{"formula": "macedonite (lead(II) titanate)", "xc": "rev-vdW-DF2", "remark": "doubtful", "electron band mass [m_e]": 0.81}